Computed values

Compound  Space group  Method  Average distance from the V site to its 6 nearest neighbors [Å]
monoclinic Li₄YVO₆  C2, no. 5  PBEsol  1.897
monoclinic VNi₃Si₄  Pm, no. 6  PBEsol  2.433
monoclinic HfV₃O₈  P2/m, no. 10  PBEsol  1.930
monoclinic TaVO₅  P2/m, no. 10  PBEsol  1.879
monoclinic Ta₂W₃VC₆  Cm, no. 8  PBEsol  2.178